{"compound": "reaction of adsorbed N,N'-dimethylacetamidinate with adsorbed H2O2 to give adsorbed N,N'-dimethylacetamidine and adsorbed OOH on Cu(111)", "system": "HMe-amd: N,N'-dimethylacetamidine, Me-amd: N,N'-dimethylacetamidinate", "method": "harmonic transition-state theory on optB88-vdW//rev-vdW-DF2", "remark": "the same calculation in rev-vdW-DF2 missed its lab check on barriers; a lower minimum lies just before the saddle", "common logarithm of the rate constant of the forward reaction in s⁻¹ per site, at 200 °C and unit coverages": 12.1, "common logarithm of the rate constant of the forward reaction in s⁻¹ per site, at 300 °C and unit coverages": 11.8, "common logarithm of the rate constant of the forward reaction in s⁻¹ per site, at 400 °C and unit coverages": 11.6}
{"compound": "the reaction C2H5* → CH3* + CH2* on Ni(111)", "method": "harmonic transition-state theory on optB88-vdW//rev-vdW-DF2", "remark": "the same calculation in rev-vdW-DF2 missed its lab check on barriers", "decadic logarithm of the forward rate coefficient in s⁻¹ at 200 °C": 3.9, "decadic logarithm of the forward rate coefficient in s⁻¹ at 300 °C": 5.6, "decadic logarithm of the forward rate coefficient in s⁻¹ at 400 °C": 6.8, "log10(k_rev/s⁻¹) at 300 °C, per site at unit coverages": 5.7}
{"compound": "the reaction CH2CH* → CH2* + CH* on Al-terminated RuAl(100)", "method": "harmonic transition-state theory on optB88-vdW//rev-vdW-DF2", "remark": "the same calculation in rev-vdW-DF2 missed its lab check on barriers", "decadic logarithm of the forward rate coefficient in s⁻¹ at 200 °C": -8.4, "decadic logarithm of the forward rate coefficient in s⁻¹ at 300 °C": -4.8, "decadic logarithm of the forward rate coefficient in s⁻¹ at 400 °C": -2.4, "log10(k_rev/s⁻¹) at 300 °C, per site at unit coverages": 1.5}
{"compound": "the reaction Rh(cod)* → Rh(cyclo[CH2CH2CHCHCH2CHCHCH])* + H* on Rh(211)", "system": "cod: 1,5-cyclooctadiene", "method": "harmonic transition-state theory on optB88-vdW//rev-vdW-DF2", "remark": "the same calculation in rev-vdW-DF2 missed its lab check on barriers", "decadic logarithm of the forward rate coefficient in s⁻¹ at 200 °C": 6.8, "decadic logarithm of the forward rate coefficient in s⁻¹ at 300 °C": 7.8, "decadic logarithm of the forward rate coefficient in s⁻¹ at 400 °C": 8.4, "log10(k_rev/s⁻¹) at 300 °C, per site at unit coverages": 6.1}
{"compound": "the reaction cyclo[CH(SiI2)CHCHCHCH]* → cyclo[CH(SiI)CHCHCHCH]* + I* on Si-terminated NbSi2(10-12)", "method": "harmonic transition-state theory on RPBE//rev-vdW-DF2", "remark": "a bond is so stretched that an adsorbate may be little more than its pieces", "decadic logarithm of the forward rate coefficient in s⁻¹ at 200 °C": 11.3, "decadic logarithm of the forward rate coefficient in s⁻¹ at 300 °C": 11.4, "decadic logarithm of the forward rate coefficient in s⁻¹ at 400 °C": 11.5}
{"compound": "RuCl2(CO)3_ads → RuCl(CO)3_ads + Cl_ads step on the Ru/Si-terminated surface of CsCl-type RuSi(110)", "method": "harmonic transition-state theory on r²SCAN+rVV10//rev-vdW-DF2", "remark": "the same calculation in rev-vdW-DF2 missed its lab check on barriers", "decadic logarithm of the forward rate coefficient in s⁻¹ at 200 °C": 10.2, "decadic logarithm of the forward rate coefficient in s⁻¹ at 300 °C": 10.7, "decadic logarithm of the forward rate coefficient in s⁻¹ at 400 °C": 11.0, "log10(k_rev/s⁻¹) at 300 °C, per site at unit coverages": 8.9, "log10 γ at 300 °C, γ = reaction probability per gas-surface collision": 0.0}
{"compound": "cleavage of adsorbed CH3C(CH2)CH2 into a surface-bound trimethylenemethane ligand and one hydrogen adatom on Ru(0001)", "system": "tmm: trimethylenemethane", "method": "harmonic transition-state theory on r²SCAN+rVV10//rev-vdW-DF2", "remark": "the same calculation in rev-vdW-DF2 missed its lab check on barriers", "decadic logarithm of the forward rate coefficient in s⁻¹ at 200 °C": 9.6, "decadic logarithm of the forward rate coefficient in s⁻¹ at 300 °C": 10.3, "decadic logarithm of the forward rate coefficient in s⁻¹ at 400 °C": 10.7, "log10(k_rev/s⁻¹) at 300 °C, per site at unit coverages": 5.8}
{"compound": "the reaction Hf(NH2)* → Hf(NH)* + H* on Hf/N-terminated HfN(100)", "method": "harmonic transition-state theory on rev-vdW-DF2", "remark": "this method missed its lab check on barriers; the program warned about an electronic state; the barrier may be too low, as DFT didn't follow the whole path", "decadic logarithm of the forward rate coefficient in s⁻¹ at 200 °C": 6.0, "decadic logarithm of the forward rate coefficient in s⁻¹ at 300 °C": 7.2, "decadic logarithm of the forward rate coefficient in s⁻¹ at 400 °C": 8.1, "log10(k_rev/s⁻¹) at 300 °C, per site at unit coverages": 1.1}